Calculated properties

| Formula | Symmetry | System | Functional | Calculated band gap [eV] |
|---|---|---|---|---|
| delta-Al3Pd2 | No. 164 | under +1.12% shear between [0001] and [11-20] | N12 | 0.00 |
| Zr3S5Se | R3 | - | evGW0@r2SCAN | 1.80 |
| YPd2Sn2 | I4/mmm | on the lattice of YPd2Ge2 | hybrid DFT (HSE06) | 0.00 |
| bismuth cobalt fluoride (BiCo2F9) | No. 150 | - | PBEsol+DMFT | 4.96 |